Calculated properties

Within r²SCAN+D4, rhombohedral ordered In$_{0.5}$Ga$_{0.5}$Se [R3m] (remark: doubtful: it includes the strain energy of another functional's geometry) is found to have an enthalpy of formation of -0.65 eV per atom.
Zn2Cu3Ge [R-3m] (on the lattice of Mg2Cu3Ge) was studied in LDA, where its density of states within about 0.2 eV of the Fermi energy equals 0.284 states/eV per atom.
monoclinic TiV$_2$CN$_2$ [Cm] was studied in HSE06, where its theoretical band gap E$_g$ equals 0.00 eV.
RbKAu2SeS [Amm2] (-0.5% biaxial strain in the (001) plane) was studied in PBEsol, where its theoretical band gap E$_g$ equals 1.74 eV.
Within CAM-B3LYP, tetragonal KBaSF [P4/nmm] is found to have a theoretical lowest direct band-gap energy E$_{dir}$ of 6.655 eV.
Within HSE03+SOC, triclinic Na$_2$HgBr$_2$I$_2$ [P1] (fixed Ag$_2$HgBr$_2$I$_2$ cell) is found to have a theoretical band gap E$_g$ of 2.82 eV.
Within MACE-MPA-0 (machine-learned potential), rhombohedral Zr$_4$Cr [R$\bar{3}$m] is found to have an elastic constant C$_{44}$ of 26.13 GPa, a Poisson's ratio (Voigt–Reuss–Hill average) of 0.367, a speed of sound (longitudinal, polycrystalline) of 4.359 km/s, a polycrystalline shear wave velocity of 1.999 km/s and a Debye characteristic temperature from elastic data of 244.0 K.
rhombohedral SrAl$_2$HfO$_6$ [R3] was studied in PBEsol, where its lowest ω$_{opt}$(Γ) (< 0 if imaginary) equals 145.9 cm^-1, its average ε$_∞$ equals 4.060, its directionally averaged long-wavelength refractive index equals 2.015 and its birefringence (n$_e$ − n$_o$) equals -0.053.
Within GW (G0W0 from r²SCAN), tetragonal ordered Sn$_{0.75}$Ge$_{0.25}$O$_2$ [P$\bar{4}$m2] ((110) plane strained biaxially by -2%) is found to have a theoretical band gap E$_g$ of 3.29 eV.
Within PBEsol, trigonal Ru$_2$Al$_2$Ge [P$\bar{3}$m1] is found to have an elastic constant C$_{33}$ of 315.2 GPa, an elastic constant C$_{44}$ of 69.49 GPa, a Poisson's ratio (Voigt–Reuss–Hill average) of 0.318, a speed of sound (longitudinal, polycrystalline) of 6.159 km/s, a polycrystalline shear wave velocity of 3.183 km/s and a Debye characteristic temperature from elastic data of 427.5 K.
Within TPSSh, monoclinic ScInAl$_2$N$_4$ [C2/m] ((001) plane strained biaxially by -1%) is found to have a theoretical band gap E$_g$ of 2.75 eV.
Within vdW-DF, HfSn2S6 [R-3] (remark: without LO-TO splitting) is found to have a maximum zone-center phonon frequency (no LO-TO splitting) of 309 cm^-1.
delafossite YCuO$_2$ [R$\bar{3}$m] (+2% axial strain in the [11$\bar{2}$0] direction) was studied in r²SCAN+D3(BJ), where its strain energy equals 2.832 meV/atom and its uniaxial normal stress (compression negative) equals 2.979 GPa.
MgTiRhTl [F-43m] was studied in r2SCAN, where its V/N equals 17.0 A^3/atom.
Within B3LYP+SOC, CsLiGeF6 [P312] (on the lattice of RbLiGeF6) is found to have a theoretical band gap E$_g$ of 8.58 eV.
Within r2SCAN, orthorhombic TaNb$_4$Mo [Cmmm] (+1% axial strain in the [100] direction) is found to have a lowest ω$_{opt}$(Γ) (< 0 if imaginary) of 114.7 cm^-1.